- Sr3AlO4H (No. 140), V_Al^{0} defect, supercell size: 36 atoms: vdW-DF2 total magnetization of the cell 2.999 μ_B, maximum site-projected spin moment 0.552 μ_B
- Mg3CdZn3O7 (No. 8), V_Zn^{0} defect (site 3 of 3), pure-element reservoirs, 28-atom supercell: HSE06 (remark: doubtful: it includes the strain energy of another functional's geometry) formation energy E_f 6.70 eV
- GdInO3 (P63cm), Ag substituting for In, 1 in 6: OFR2 (remark: doubtful: it includes the strain energy of another functional's geometry) substitutional energy 4.21 eV
- Rh5Pt3 (No. 123): PET-OMAD-S (machine-learned potential) heat of formation -0.03 eV per atom